crystal; symmetry; system; method; result
orthorhombic RhSBr; No. 59; -; rev-vdW-DF2; volume 21.9 A^3/atom
trigonal Co3PdPt2; No. 156; -; EAM (force field); incompressibility 211 GPa
trigonal ordered W0.5Mo0.5N; No. 164; shear strain of +1.5% between the [0001] and [1-100] directions; PW91; "DOS within ~0.2 eV of EF 0.452 states/eV per atom; Fermi-surface average of vF 7.160 10⁵ m/s"
cubic IrCoNiAl; No. 216; -; r²SCAN; net spin moment 0.67 μB/atom